{"formula": "B-Nb2O5", "sg": "C2/c", "case": "Zr on Nb's site", "xc": "DD-RSH-CAM", "displacement of the Zr atom from the lattice site (charge +1) [Å]": 0.15}